{"compound": "L12 YPd3", "space_group": "Pm-3m", "system": "(111) surface, 7.0 Å film", "method": "MEAM (force field)", "surface energy γ [J/m²]": 2.46}
{"compound": "ScGeO (100)", "space_group": "No. 129", "system": "slab thickness = 7.4 Å", "method": "vdW-DF-C09", "electronic DOS in a window of about ±0.2 eV centered on the Fermi energy [states/eV per atom]": 0.324}